When delafossite PdCoO2 (space group R-3m) is calculated with PBEsol+DMFT, the largest paramagnetic-state d-shell local moment at long times is 0.095 Bohr magnetons and the maximum instantaneous local moment of a d shell is 1.030 Bohr magnetons.
We ran PBEsol+DMFT on a (110) slab of Mn₂Ag₂AsS₆ (space group C2/m) (15.2 Å film) (remark: not the ground state) and found that its largest paramagnetic-state d-shell local moment at long times is 3.814 Bohr magnetons and its maximum instantaneous local moment of a d shell is 3.947 Bohr magnetons.
When a Mn-for-Fe substitution (Mn_Fe) (site 2 of 5) in Fe₅Co₃B₈ (space group Pmm2) (20% Mn) is calculated with PBEsol+DMFT, the largest paramagnetic-state d-shell local moment at long times is 0.983 Bohr magnetons and the maximum instantaneous local moment of a d shell is 2.092 Bohr magnetons.
We ran PBEsol+DMFT on Zn substituting for Co in CsCl-type CoSi (space group Pm-3m) (1 in 16) and found that its largest paramagnetic-state d-shell local moment at long times is 0.268 Bohr magnetons and its maximum instantaneous local moment of a d shell is 1.321 Bohr magnetons.
When an In-for-Zn substitution (In_Zn) in Ir₂CoZn (space group Cm) (1 in 9) is calculated with PBEsol+DMFT, the largest paramagnetic-state d-shell local moment at long times is 0.974 Bohr magnetons and the maximum instantaneous local moment of a d shell is 1.674 Bohr magnetons.
When Co₃Pd (space group I4/mmm) is calculated with PBEsol+DMFT, the largest paramagnetic-state d-shell local moment at long times is 1.399 Bohr magnetons and the maximum instantaneous local moment of a d shell is 1.811 Bohr magnetons.
We ran PBEsol+DMFT on SrVZnF6 (space group P312) and found that its largest paramagnetic-state d-shell local moment at long times is 2.993 Bohr magnetons and its maximum instantaneous local moment of a d shell is 3.019 Bohr magnetons.
We ran PBEsol+DMFT on Hf₄ZrTiN₄O₆ (space group Cm) and found that its largest paramagnetic-state d-shell local moment at long times is 0.037 Bohr magnetons and its maximum instantaneous local moment of a d shell is 1.242 Bohr magnetons.
When Ti4Ir2Co4NiPtAl4 (space group I-42m) is calculated with PBEsol+DMFT, the largest paramagnetic-state d-shell local moment at long times is 0.758 Bohr magnetons, the maximum instantaneous local moment of a d shell is 1.561 Bohr magnetons and the quasiparticle mass enhancement factor m*/mb is 2.091.
When Ni₃Sb₄O₆F₆ (space group I4̄3m) is calculated with PBEsol+DMFT (remark: not the ground state), the largest paramagnetic-state d-shell local moment at long times is 1.913 Bohr magnetons and the maximum instantaneous local moment of a d shell is 1.936 Bohr magnetons.
We ran PBEsol+DMFT on PdSiS₃ (space group C2/m) and found that its largest paramagnetic-state d-shell local moment at long times is 0.004 Bohr magnetons and its maximum instantaneous local moment of a d shell is 0.795 Bohr magnetons.
When a neutral Fe vacancy (V_Fe) (6-fold site) in GdFe₅ (space group P6/mmm) (36-atom cell) is calculated with PBEsol+DMFT, the largest paramagnetic-state d-shell local moment at long times is 1.521 Bohr magnetons and the maximum instantaneous local moment of a d shell is 2.234 Bohr magnetons.
We ran PBEsol+DMFT on neutral Ni on the Hf site (Ni_Hf) in HfTiNi₂Ge₄ (space group P4mm) (32-atom cell) and found that its largest paramagnetic-state d-shell local moment at long times is 0.130 Bohr magnetons and its maximum instantaneous local moment of a d shell is 1.627 Bohr magnetons.
We ran PBEsol+DMFT on a neutral O vacancy (V_O) in NiTl₂OsO₆ (space group Fm3̄m) (40-atom cell) (remark: not the ground state) and found that its largest paramagnetic-state d-shell local moment at long times is 1.866 Bohr magnetons and its maximum instantaneous local moment of a d shell is 1.917 Bohr magnetons.
When Fe₁₁Co (space group P6̄m2) is calculated with PBEsol+DMFT, the largest paramagnetic-state d-shell local moment at long times is 0.453 Bohr magnetons and the maximum instantaneous local moment of a d shell is 1.883 Bohr magnetons.
We ran PBEsol+DMFT on Zr₂Pt₃PdSi₄ (space group P4̄m2) and found that its largest paramagnetic-state d-shell local moment at long times is 0.033 Bohr magnetons and its maximum instantaneous local moment of a d shell is 0.781 Bohr magnetons.
When Co₃IrAl₃Ga (space group Pmmm) is calculated with PBEsol+DMFT, the largest paramagnetic-state d-shell local moment at long times is 0.233 Bohr magnetons, the maximum instantaneous local moment of a d shell is 1.350 Bohr magnetons and the quasiparticle mass enhancement factor m*/mb is 1.448.
We ran PBEsol+DMFT on a (110) slab of HfZr₃VN₅ (space group I4mm) (9.0 Å film) (remark: not the ground state) and found that its largest paramagnetic-state d-shell local moment at long times is 2.459 Bohr magnetons and its maximum instantaneous local moment of a d shell is 2.717 Bohr magnetons.
We ran PBEsol+DMFT on Sb substituting for Co in MnCo2Ge (space group Fm-3m) (1 in 16) and found that its largest paramagnetic-state d-shell local moment at long times is 3.439 Bohr magnetons and its maximum instantaneous local moment of a d shell is 3.612 Bohr magnetons.
When Co₆AlGe (space group P4/mmm) is calculated with PBEsol+DMFT, the largest paramagnetic-state d-shell local moment at long times is 1.684 Bohr magnetons and the maximum instantaneous local moment of a d shell is 1.897 Bohr magnetons.
When a B-for-N substitution (B_N) in antiperovskite Ni₃ZnN (1 in 8) is calculated with PBEsol+DMFT, the largest paramagnetic-state d-shell local moment at long times is 0.089 Bohr magnetons and the maximum instantaneous local moment of a d shell is 1.019 Bohr magnetons.
When cubic NbC is calculated with PBEsol+DMFT, the largest paramagnetic-state d-shell local moment at long times is 0.044 Bohr magnetons, the maximum instantaneous local moment of a d shell is 1.653 Bohr magnetons and the quasiparticle mass enhancement factor m*/mb is 1.055.
We ran PBEsol+DMFT on a Cr-for-Zn substitution (Cr_Zn) in stannite-type Cu₂ZnSnS₄ (1 in 5) and found that its largest paramagnetic-state d-shell local moment at long times is 4.442 Bohr magnetons and its maximum instantaneous local moment of a d shell is 4.511 Bohr magnetons.
We ran PBEsol+DMFT on a Ti-for-Mg substitution (Ti_Mg) in cubic Mg₂Ge (1 in 32) and found that its largest paramagnetic-state d-shell local moment at long times is 1.757 Bohr magnetons and its maximum instantaneous local moment of a d shell is 2.240 Bohr magnetons.
We ran PBEsol+DMFT on the neutral F interstitial (Fᵢ) in MnPbTeO₆ (space group P312) (27-atom cell) (remark: not the ground state) and found that its largest paramagnetic-state d-shell local moment at long times is 2.937 Bohr magnetons and its maximum instantaneous local moment of a d shell is 3.152 Bohr magnetons.
We ran PBEsol+DMFT on SrNi₆P₂ (space group P4/mmm) and found that its largest paramagnetic-state d-shell local moment at long times is 0.438 Bohr magnetons and its maximum instantaneous local moment of a d shell is 1.047 Bohr magnetons.
We ran PBEsol+DMFT on NbNO (space group I41md) and found that its largest paramagnetic-state d-shell local moment at long times is 0.057 Bohr magnetons and its maximum instantaneous local moment of a d shell is 1.445 Bohr magnetons.
When MoCrMnAl (space group F4̄3m) is calculated with PBEsol+DMFT, the largest paramagnetic-state d-shell local moment at long times is 0.951 Bohr magnetons, the maximum instantaneous local moment of a d shell is 2.169 Bohr magnetons and the quasiparticle mass enhancement factor m*/mb is 1.967.
We ran PBEsol+DMFT on CsCl-type RhIn (space group Pm3̄m) and found that its largest paramagnetic-state d-shell local moment at long times is 0.095 Bohr magnetons and its maximum instantaneous local moment of a d shell is 1.143 Bohr magnetons.
We ran PBEsol+DMFT on a (110) slab of TiV₂Mo (space group F4̄3m) (4.3 Å film) and found that its largest paramagnetic-state d-shell local moment at long times is 0.749 Bohr magnetons, its maximum instantaneous local moment of a d shell is 2.100 Bohr magnetons and its quasiparticle mass enhancement factor m*/mb is 1.391.
When Ba₃Ti₂MnO₉ (space group P3̄m1) is calculated with PBEsol+DMFT, the largest paramagnetic-state d-shell local moment at long times is 2.966 Bohr magnetons and the maximum instantaneous local moment of a d shell is 3.173 Bohr magnetons.
When a Fe-for-Co substitution (Fe_Co) (3-fold site) in Co₂AgAl₄ (space group R3m) (1 in 8) is calculated with PBEsol+DMFT, the largest paramagnetic-state d-shell local moment at long times is 2.169 Bohr magnetons and the maximum instantaneous local moment of a d shell is 2.491 Bohr magnetons.